Task: estimate the rev-vdW-DF2+SOC result for AgPd5Mn4 in P4/mmm, no. 123 (remark: not the ground state).
Answer: N(E) within ~0.4 eV of E_F 0.487 states/eV per atom, highest spin moment of any atom 3.901 μ_B and maximum absolute local orbital moment 0.029 μ_B

Q: What does r2SCAN meta-GGA give for a neutral lead vacancy (site 1 of 4) in Pb7STe6 in P-1, no. 2 (supercell size: 28 atoms, reference: pure elements)?
A: The E_form is 2.27 eV.

Task: estimate the WC result for cerium monoxide in Fm-3m, no. 225.
Answer: calculated band gap 0.00 eV

Q: What does MACE-MPA-0 (machine-learned potential) give for Ni3Ti in I4/mmm, no. 139?
A: The stiffness matrix element C44 is 116.5 GPa, the Hill-averaged Poisson ratio is 0.298, the longitudinal wave velocity of the polycrystalline aggregate is 6.131 km/s, the polycrystalline transverse sound velocity is 3.291 km/s and the Θ_D (elastic) is 478.2 K.